DFT results

Task: estimate the SOGGA result for the (1 0 0) YScGa surface [P4/nmm] (thickness t = 12.7 Å).
Answer: calculated band gap 0.00 eV

Q: What does HSE give for the (0 0 1) face of calcium metavanadate (CaV2O6) [C2/c] (thickness t = 11.1 Å)?
A: The calculated band gap is 4.27 eV.

Task: estimate the PBEsol+DMFT result for the (11-20) NiAl6 surface [R-3] (thickness t = 11.0 Å).
Answer: calculated band gap 0.00 eV

Q: What does optB88-vdW give for a (101) film of Mg2HfZn3 (about 12 Å thick ({310} on the underlying cubic axes), with Li for the outermost Mg)?
A: The calculated band gap is 0.00 eV.

Task: estimate the GGA-PBEsol result for a (100) slab of Rh4Ni5 (approximately 8 Å thick, {110} in cubic notation, with platinum replacing the outermost nickel).
Answer: calculated band gap 0.00 eV

Q: What does HSE give for Hf2ZrTiO2 [C2/m]?
A: The calculated band gap is 0.00 eV.

Task: estimate the PBEsol+SOC result for a (001) film of Sc3Se (about 8 Å thick, with Al for the outermost Sc).
Answer: calculated band gap 0.00 eV

Q: What does evGW@r2SCAN give for Pb6Te3SeBr4 [P1]?
A: The calculated band gap is 1.68 eV.

Task: estimate the vdW-DF3-opt1 result for Ti4GaGeN2 [P-6m2].
Answer: calculated band gap 0.00 eV

Task: estimate the HSE result for the (010) surface of Pb2Cd2S3Te [Cm] (4.1 Å film) (remark: doubtful: the cells may differ in a second way, such as a distortion that only some of them made, so their differences needn't come from the stated change).
Answer: calculated band gap 3.19 eV

Task: estimate the HISS result for Sr3CaIr2Au2In8 [Cm].
Answer: calculated band gap 0.00 eV

Q: What does HSE give for the (100) surface of SrInP [Pnma] (11.1 Å film)?
A: The calculated band gap is 0.00 eV.

Task: estimate the HSEsol result for BaSrIrBiO6 [P1] (remark: doubtful).
Answer: calculated band gap 0.87 eV

Task: estimate the r²SCAN result for the (001) surface of CrSi [P4/nmm] (10.3 Å film).
Answer: calculated band gap 0.00 eV
When bulk CrSi (P213) is measured, the band gap is 0 eV (metallic, no gap).

Task: estimate the HISS result for the (11-20) NiCu2Al surface [R3m] (thickness t = 6.5 Å).
Answer: calculated band gap 0.00 eV

Task: estimate the HSE12s result for a (110) slab of TmTl (approximately 11 Å thick, with Hg on the outermost Tl sites).
Answer: calculated band gap 0.00 eV